formula  symmetry  system  functional  remark  result
Ni4GeSi3  R3  -  PW91  -  density of electronic states g(E) within roughly 0.2 eV on either side of the Fermi level 0.337 states/eV per atom
PtMnSi  F-43m, No. 216  -  r²SCAN  -  density of electronic states g(E) within roughly 0.2 eV on either side of the Fermi level 0.470 states/eV per atom; mean carrier speed at the Fermi energy 6.161 10⁵ m/s; spin polarization around the Fermi energy -3.17 %; max. atomic spin moment ms 3.767 μ_B
TiTaMo  Imma, No. 74  sheared by +5.4% between the [100] and [001] axes  r2SCAN+rVV10  -  density of electronic states g(E) within roughly 0.2 eV on either side of the Fermi level 0.798 states/eV per atom
TiWZn6  P4/mmm, No. 123  (001) biaxial strain, ε = +2%  DFT-LDA  -  density of electronic states g(E) within roughly 0.2 eV on either side of the Fermi level 0.370 states/eV per atom; E_strained − E_unstrained 7.003 meV/atom; average in-plane stress (tensile positive) 4.224 GPa
Zr5C2N3  R-3m  -  r2SCAN+rVV10  -  density of electronic states g(E) within roughly 0.2 eV on either side of the Fermi level 0.234 states/eV per atom
VGa3  Pm-3n  at 15 GPa  WC  not the ground state  density of electronic states g(E) within roughly 0.2 eV on either side of the Fermi level 0.810 states/eV per atom; spin polarization around the Fermi energy 60.21 %; max. atomic spin moment ms 0.449 μ_B
BiFeO2S  P4mm, No. 99  -  AM05  not the ground state; doubtful  density of electronic states g(E) within roughly 0.2 eV on either side of the Fermi level 0.324 states/eV per atom; spin polarization around the Fermi energy -35.69 %
Co4GaGe3  R3, No. 146  +2% equibiaxial strain in (11-20), other strain components zero  GGA-PBEsol  -  density of electronic states g(E) within roughly 0.2 eV on either side of the Fermi level 0.716 states/eV per atom; spin polarization around the Fermi energy -56.37 %; max. atomic spin moment ms 0.287 μ_B; average in-plane stress (tensile positive) 7.556 GPa
HfZrCN  R3m, No. 160  -  DFT-LDA  -  density of electronic states g(E) within roughly 0.2 eV on either side of the Fermi level 0.236 states/eV per atom; mean carrier speed at the Fermi energy 8.537 10⁵ m/s
Fe2Co2PdNi3  Pmm2, No. 25  -  PW91  -  density of electronic states g(E) within roughly 0.2 eV on either side of the Fermi level 0.730 states/eV per atom; spin polarization around the Fermi energy -56.13 %; max. atomic spin moment ms 2.887 μ_B
TaWMoS6  -  two-dimensional (2D) nanosheet  vdW-DF-C09  -  density of electronic states g(E) within roughly 0.2 eV on either side of the Fermi level 0.351 states/eV per atom
Ni3Ag3GaBi  Pmm2, No. 25  under 5 GPa pressure  TPSS  -  density of electronic states g(E) within roughly 0.2 eV on either side of the Fermi level 0.536 states/eV per atom
MoTaS4  -  two-dimensional (2D) nanosheet  GGA-PBE  -  density of electronic states g(E) within roughly 0.2 eV on either side of the Fermi level 0.440 states/eV per atom
simple cubic arsenic  -  -  DFT-LDA  -  density of electronic states g(E) within roughly 0.2 eV on either side of the Fermi level 0.394 states/eV per atom; mean carrier speed at the Fermi energy 16.74 10⁵ m/s
Ni3Ag3Sn2  Amm2, No. 38  (001) biaxial strain, ε = -3%  GGA-PBEsol  -  density of electronic states g(E) within roughly 0.2 eV on either side of the Fermi level 0.572 states/eV per atom; E_strained − E_unstrained 10.61 meV/atom; average in-plane stress (tensile positive) -3.416 GPa
PtAgGa4  P4/mmm, No. 123  -  GGA-PBE  -  density of electronic states g(E) within roughly 0.2 eV on either side of the Fermi level 0.377 states/eV per atom
Cu3Sn  Pmmn, No. 59  -  GGA-PBE  -  density of electronic states g(E) within roughly 0.2 eV on either side of the Fermi level 0.274 states/eV per atom
NbAl  Cmmm  -  revPBE  -  density of electronic states g(E) within roughly 0.2 eV on either side of the Fermi level 0.478 states/eV per atom; mean carrier speed at the Fermi energy 5.161 10⁵ m/s
tungsten ditelluride  -  two-dimensional (2D) nanosheet  r²SCAN  -  density of electronic states g(E) within roughly 0.2 eV on either side of the Fermi level 0.138 states/eV per atom
Pb2Pd3Ge  R-3m  -  GGA-PBE  -  density of electronic states g(E) within roughly 0.2 eV on either side of the Fermi level 0.512 states/eV per atom
InGaAs2  P4/mmm, No. 123  -  LAK  -  density of electronic states g(E) within roughly 0.2 eV on either side of the Fermi level 0.343 states/eV per atom; mean carrier speed at the Fermi energy 9.364 10⁵ m/s
AlBNSb  Pmm2  -  vdW-DF-C09  -  density of electronic states g(E) within roughly 0.2 eV on either side of the Fermi level 0.238 states/eV per atom
CoTi  Pm-3m, No. 221  -  GGA-PBEsol  not the ground state; doubtful  density of electronic states g(E) within roughly 0.2 eV on either side of the Fermi level 1.066 states/eV per atom; max. atomic spin moment ms 0.750 μ_B
PbGe2C  P3m1  at 2 GPa  r2SCAN+rVV10  -  density of electronic states g(E) within roughly 0.2 eV on either side of the Fermi level 0.426 states/eV per atom; mean carrier speed at the Fermi energy 7.746 10⁵ m/s
CrNbCSi  R3m, No. 160  under 4.5 GPa pressure  LAK  -  density of electronic states g(E) within roughly 0.2 eV on either side of the Fermi level 0.377 states/eV per atom; mean carrier speed at the Fermi energy 4.967 10⁵ m/s; spin polarization around the Fermi energy -11.67 %; max. atomic spin moment ms 2.147 μ_B
Ga2Se3  R-3m  -  DFT-LDA  -  density of electronic states g(E) within roughly 0.2 eV on either side of the Fermi level 0.199 states/eV per atom
Ba2ZrRuO6  P4/mmm, No. 123  -  AM05  not the ground state  density of electronic states g(E) within roughly 0.2 eV on either side of the Fermi level 0.486 states/eV per atom
MnFePt6  P4/mmm, No. 123  -  r²SCAN  -  density of electronic states g(E) within roughly 0.2 eV on either side of the Fermi level 0.632 states/eV per atom; spin polarization around the Fermi energy 6.54 %; max. atomic spin moment ms 4.085 μ_B
ScTi3N4  Pm-3m, No. 221  in the ScAl3N4 lattice  GGA-PBEsol  -  density of electronic states g(E) within roughly 0.2 eV on either side of the Fermi level 0.363 states/eV per atom; arithmetic mean of the Voigt and Reuss shear moduli 211.2 GPa; E_Hill 526.8 GPa; elastic stiffness constant C11 714.5 GPa; elastic stiffness constant C12 162.9 GPa; elastic stiffness constant C44 176.6 GPa
WCoAl  P3112  -  LAK  -  density of electronic states g(E) within roughly 0.2 eV on either side of the Fermi level 0.659 states/eV per atom
Ge3Sn  P2_1/m, No. 11  (001) biaxial strain, ε = -0.8%  GGA-PBEsol  -  density of electronic states g(E) within roughly 0.2 eV on either side of the Fermi level 0.149 states/eV per atom; E_strained − E_unstrained 1.271 meV/atom; average in-plane stress (tensile positive) -0.940 GPa
MnFe2Co  Cmmm  -  SCAN  -  density of electronic states g(E) within roughly 0.2 eV on either side of the Fermi level 0.636 states/eV per atom; mean carrier speed at the Fermi energy 4.246 10⁵ m/s; spin polarization around the Fermi energy -1.05 %; max. atomic spin moment ms 2.588 μ_B